{"formula": "Sn₂SiGeO₈", "sg": "Pmmm", "xc": "r2SCAN", "remark": "doubtful: the cell and its end members may not have kept one structure", "mixing enthalpy with respect to Pmmm SnGeO₄ and Pmmm SnSiO₄ [meV/atom]": -2.628}